[DFT (r2SCAN)] initially bare TiN(100), then modified (N replaced by O: 1.4 per nm²), recoil ejection of TiO from the surface, kick along the outward normal to the group TiO as a whole with ligands that it shared with its neighbours, which has 4 Ti-N and 4 O-Ti bonds to the surface and whose Ti lies 0.20 Å below the highest atom, 0.71 nm² cell at 0 K: mean length of its Ti-N bonds to the surface (before the kick) = 2.06 Å, mean length of its O-Ti bonds to the surface (before the kick) = 2.21 Å, Ti-O bond length within the group (before the kick) = 2.22 Å, Q_Bader(group) before recoil = 0.34 e, Bader effective charge of the struck titanium atom before momentum transfer = 1.76 e, mean Bader charge ⟨q_N⟩ of its bonding partners before the recoil = -1.75 e
[harmonic transition-state theory on optB88-vdW//rev-vdW-DF2] CH3CNHCH3* → CH3CNHCH2* + H* on Ru(0001) (remark: the same calculation in rev-vdW-DF2 missed its lab check on barriers): decadic logarithm of the forward rate coefficient in s⁻¹ at 200 °C = 4.9, decadic logarithm of the forward rate coefficient in s⁻¹ at 300 °C = 6.2, decadic logarithm of the forward rate coefficient in s⁻¹ at 400 °C = 7.2, log10 of the reverse reaction rate per site in s⁻¹ at unit coverages and 300 °C = 5.7
[transition-state theory on r²SCAN+rVV10] β-Si3N4(0001) with 6.0 NH2 and 6.0 NH per nm², reaction Ru(dmbd)(CO)3 → Ru(dmbd)(CO)2* + CO (neutral ligand's displacement; dmbd = 2,3-dimethylbutadiene), 1.50 nm² cell (remark: not checked against measurements): log10(k/s⁻¹) from the adsorbed state at 100 °C = -8.7, log10(k/s⁻¹) from the adsorbed state at 200 °C = -4.2, log10(k/s⁻¹) from the adsorbed state at 300 °C = -1.2, log10(k/s⁻¹) from the adsorbed state at 400 °C = 0.9
[RPBE//rev-vdW-DF2] O adatom on Ir(111) precovered with 7.4 O atoms per nm², A = 1.61 nm² (remark: the same calculation in rev-vdW-DF2 missed its lab check on clean surfaces): formation energy (reference species: H2O(g), H2(g)) = 1.59 eV
[harmonic transition-state theory on optB88-vdW//rev-vdW-DF2] Al(CH3)3Cl(a) → Al(CH3)2Cl(a) + CH3(a) on the molybdenum (111) surface (remark: the same calculation in rev-vdW-DF2 missed its lab check on barriers): decadic logarithm of the forward rate coefficient in s⁻¹ at 200 °C = 12.5, decadic logarithm of the forward rate coefficient in s⁻¹ at 300 °C = 12.6, decadic logarithm of the forward rate coefficient in s⁻¹ at 400 °C = 12.6, log10 of the reverse reaction rate per site in s⁻¹ at unit coverages and 300 °C = 1.0
[PBE0-D3(BJ)//ωB97X-D3(BJ)] gas-phase dissociative ionization e⁻ + SiMe2(OEt) → SiMe2⁺ + OEt + 2 e⁻ (remark: not checked against measurements; a structure keeps a stray imaginary mode): thermodynamic threshold (T = 0 K) = 11.29 eV
[r²SCAN ΔSCF on r²SCAN+rVV10 geometries] amorphous InGaZnO4 surface at a coverage of 6.9 OH per nm², Ta atom (in Cl3HOTa; bonded to O and 3 Cl, and to 2 O of the surface) of the adsorbed product of the step O-TaCl4* + H2O → O-TaCl3(OH)* + HCl (earlier: TaCl5 binds at O-H and loses Cl as HCl), areal coverage of 0.86 per square nanometer (remark: not checked against measurements; one small patch, and a learned potential made the glass; the surface is metastable, as it has a lower form; the product may have lower forms; less sure, as electrons probably drifted into a level that the hole pulls down; less sure for a transition metal in a compound): Ta 4f7/2 binding energy shift relative to Ta bonded to 5 Cl in gas-phase TaCl5 = -2.07 eV, Ta 4f7/2 core-level shift minus its initial-state part, relative to Ta bonded to 5 Cl in gas-phase TaCl5 = -0.84 eV
[RPBE] Au [Fm-3m], Ir on Au's site (remark: the same calculation in PBEsol missed its lab check): triply degenerate eigenvalue of the elastic dipole tensor (> 0 for dilatation of the crystal) = -3.3 eV
[DFT (r2SCAN)] an O vacancy in a stack of monoclinic HfO2(010) between W(110) electrodes, 6.3 Å from the electrode's outer plane at interface 1, in the monoclinic HfO2, at a site bonded to 3 Hf, 9.4×10¹³ per cm² (remark: one site in one model; not checked against measurements): formation energy at the Fermi energy of the electrode, using the O2 molecule as the chemical potential reference = 6.77 eV, gettering energy of this site's O into interior interstitial sites of the electrode (negative = favorable) = 7.06 eV, O transfer energy from this site to the nearer interface (negative = favourable) = 1.70 eV
[r²SCAN+rVV10] Si(100)-(2×1) passivated with one Cl per dimer atom (two per dimer), etch step (*Si)SiCl3 → *SiCl + SiCl2(g) (SiCl2 leaving; once the site has reacted with 2 Cl2), cell area 1.18 nm² (remark: includes the strain of a crowded layer): new Si–Cl bond length in the product = 2.12 Å
[HSE06 on r²SCAN+rVV10 geometries] (110)-oriented 180° domain boundary in polar orthorhombic Hf0.5Zr0.5O2, space group Pca2_1, a twin that exchanges a and b, by the operation (b,a,-c), cations ordered in planes that alternate along c (remark: not checked against measurements): computed band gap (of a single domain, on the supercell's k-mesh) = 5.63 eV, computed band gap (with the walls, on the supercell's k-mesh) = 5.47 eV, valence band edge relative to the single-domain value = 0.16 eV, Ec − Ec(single domain) = 0.00 eV
[r²SCAN ΔSCF] zinc-blende gallium(III) arsenide, Mo_{i} defect, charge 0, atom: As with 4 Ga at 2.44 to 2.51 Å and 1 Mo at 2.86 Å, 2.9 Å from the defect (remark: such values missed their lab check; one k-point can split like atoms by about 0.3 eV): As 3d BE shift vs. pristine crystal = -0.08 eV, initial-state As 3d binding-energy shift with respect to the pristine crystal = -0.01 eV, final-state contribution to the As 3d core-level shift relative to the perfect crystal = -0.07 eV
[scalar-relativistic LDA] isolated neutral Si–Sc atom pair, state: lowest found, energy reference: free atoms (remark: not checked against measurements): V(r = 1 Å) = 72.19 eV, V(r = 1.1 Å) = 44.84 eV, V(r = 1.2 Å) = 27.50 eV, V(r = 1.3 Å) = 16.76 eV, V(r = 1.4 Å) = 10.01 eV, V(r = 1.5 Å) = 5.675 eV
[scalar-relativistic MP2] an isolated pair of neutral Ba and Pb atoms, lowest electronic state found, head-on collision, by centre-of-mass energy (remark: not checked against measurements; less sure, as one determinant describes the pair poorly): r_min(E = 1000 eV) = 0.795 Å
[r²SCAN on HSE06 geometries] m-zirconium oxide, La_{Zr} defect, charge +2, spin 3/2, about C1 symmetry, nucleus: Zr with 7 O at 2.03 to 2.33 Å, 5.72 Å from the atom with the most spin (remark: a lower, rearranged state exists): ⁹¹Zr quadrupole coupling constant CQ = 24.8 MHz, Voronoi atomic spin population ρ = 0.005 electrons
[DFT (r2SCAN)] amorphous In-Zn oxide (In:Zn = 1:3), O atom (bonded to 1 In and 3 Zn; 2.93 Å from the defect) at an O vacancy holding one H (charge -1; as H on metal; the missing O was bonded to 1 In and 3 Zn; nearest metals Zn at 1.5 Å, Zn at 1.8 Å, In at 2.0 Å, Zn at 2.5 Å and Zn at 3.1 Å) (remark: such values missed their lab check; a learned potential made the glass; it may ionize in a larger cell; metals trap two of the electrons, and in HSE06 such forms are almost never as stable as charge +1): ¹⁷O NMR quadrupolar coupling parameter C_Q = -1.24 MHz, electric field gradient asymmetry parameter = 0.79
[LAK on r²SCAN geometries] Ga2O3 with an amorphous structure, Ga atom (bonded to 4 O; to 5 O without the defect; 2.27 Å from the defect) at an O vacancy (charge +2; the missing O was bonded to 4 Ga; nearest metals Ga at 2.1 Å, Ga at 2.2 Å, Ga at 2.3 Å, Ga at 2.4 Å and Ga at 3.3 Å) (remark: such values missed their lab check; a learned potential made the glass): C_Q (e²qQ/h) of ⁷¹Ga = -15.6 MHz
[DFT (r2SCAN)] A-type lanthanum(III) oxide, Al_{i} defect: Bader charge of the Al atom in charge state +3 = 2.54 e, Bader charge of the Al atom in charge state +1 = 1.45 e
[r²SCAN+rVV10] monolayer GeSe in the SnS structure, at +2% strain along the armchair axis with the other axis held, uniform polarization reversal at fixed lattice, s is the path length over all atoms (remark: not checked against measurements; the gap closes away from the polar form, so it's sensitive to the k-mesh): total energy at path coordinate s = 0.21 Å referenced to the starting point = 76.0 meV per 4-atom cell, total energy at path coordinate s = 0.43 Å referenced to the starting point = 324.9 meV per 4-atom cell, total energy at path coordinate s = 0.65 Å referenced to the starting point = 457.3 meV per 4-atom cell, total energy at path coordinate s = 0.98 Å referenced to the starting point = 274.0 meV per 4-atom cell, total energy at path coordinate s = 1.28 Å referenced to the starting point = 229.1 meV per 4-atom cell
[DFT (r2SCAN)] amorphous In-Ga-Zn-O (In:Ga:Zn = 1:3:2), O atom (bonded to 2 Ga and 1 Zn; 3.11 Å from the defect) at interstitial H (charge -1; as H on metal; nearest metals In at 1.8 Å, Zn at 2.0 Å, In at 2.8 Å, Ga at 2.9 Å and Zn at 3.2 Å) (remark: not checked against measurements; a learned potential made the glass; usually not the lowest form at this charge; without the cell's charged background, about 0.2 eV higher per unit of positive charge; with the core hole its sign may differ): O 1s binding energy shift in the initial-state approximation, relative to the O mean in the pristine film = -0.33 eV, initial-state O 1s core-level binding energy shift relative to the same atom in the defect-free structure = -0.05 eV
[DD-RSH-CAM] zircon-type ZrSiO4, Li_{i} defect: Li–O nearest-neighbour bond length for charge +1 = 1.81 Å, Li–O nearest-neighbour bond length for charge 0 = 1.82 Å
[r²SCAN-D4//rev-vdW-DF2] solid Hf(C5H4SiMe3)(C7H7) (C5H4SiMe3 has SMILES C[Si](C)(C)c1cc[cH-]c1, C7H7 has SMILES C1=CC=C[CH-]C=C1), molecular crystal, SG P21/c, 4 f.u./primitive cell, hypothetical packing modeled on the Zr analog (remark: the same calculation in rev-vdW-DF2 missed its lab check on differences between like compounds): ΔE_sub (static, no vibrations) = 103.3 kJ mol⁻¹, ΔH_sub(298 K) = 97.7 kJ mol⁻¹, D4 vdW part of the vibrationless sublimation energy = 65.3 kJ mol⁻¹
[LAK on r²SCAN geometries] a-In-Ga-O (cation ratio In:Ga = 1:1), O atom (bonded to 3 Ga; 2.66 Å from the defect) at an O vacancy (charge +2; the missing O was bonded to 2 In and 1 Ga; nearest metals In at 2.2 Å, In at 2.4 Å, Ga at 2.8 Å, Ga at 3.1 Å and Ga at 3.4 Å) (remark: such values missed their lab check; a learned potential made the glass; includes a lasting rearrangement of the glass): ¹⁷O NMR quadrupolar coupling parameter C_Q = 4.16 MHz
[transition-state theory on rev-vdW-DF2//r²SCAN+rVV10] amorphous Si2N2O with surface coverages of 1.7 nm⁻² for NH2, 3.4 nm⁻² for OH and 3.4 nm⁻² for NH, reaction OH* + aniline → NHPh* + H2O, 1.18 nm² supercell, gas pressure 10 Pa (remark: this method missed its lab check on sticking probabilities; its edge-sharing tetrahedra may be unusually reactive; one patch of a glass that a learned potential made; the slab has a lower form; with estimated vibrations): log k (base 10, k in s⁻¹) for the surface reaction from the adsorbed state at 250 °C = -3.0